First-principles data

Q: What does r2SCAN meta-GGA give for NiCr3(SO4)6 [R3]?
A: The magnetisation μ_0M is 0.17 T and the Fermi-level spin polarization is 100 %.

Task: estimate the r2SCAN with HSE06 band edges result for Si on the N site in monoclinic Ca4SiN4 [#14] (4e site at (0.4, 0.53, 0.6), most favorable growth conditions for the defect) (remark: further charges may be stable).
Answer: defect formation energy with E_F halfway between the VBM and CBM 3.09 eV

Q: What does r2SCAN with HSE06 band edges give for the vanadium self-interstitial in α-V2Mg2O7 [#14]?
A: The number of singly occupied orbitals in the +4 charge state is 1, the number of singly occupied orbitals in the +3 charge state is 2 and the number of singly occupied orbitals in the +2 charge state is 1.

Q: What does r2SCAN+rVV10 give for ScTe5 [Cmcm]?
A: The energy cost of exfoliation per unit area (ΔE_exf) is 17.4 meV Å⁻², the exfoliation energy is 76 meV/atom, the monolayer density of states at the Fermi level is 0.23 per eV per atom, the monolayer work function is 5.29 eV and the monolayer thickness t (top to bottom atomic plane) is 5.80 Å.

Task: estimate the r2SCAN meta-GGA result for the (100) surface of Ca2Pd2Ge [Fdd2] (ending in half a plane of Ge over CaPd).
Answer: γ_surf 1.0 J/m²

Task: estimate the r2SCAN meta-GGA result for the (100) surface of Ge3Sb4O12 [I-43d] (ending in half a plane of Ge over 2 O, from the bulk band edges).
Answer: ionisation energy 6.7 eV

Task: estimate the r2SCAN with HSE06 band edges result for C substituting for As in chalcopyrite MgSiAs2 (remark: further charges may be stable).
Answer: (-/0) charge transition level above the VBM 0.19 eV and (-/0) charge transition level below the CBM 1.62 eV

Q: What does r2SCAN+rVV10 give for AgNb2PS10 [C2/c]?
A: The d_interlayer (bulk) is 12.03 Å and the distance of closest approach between atoms of different layers is 3.24 Å.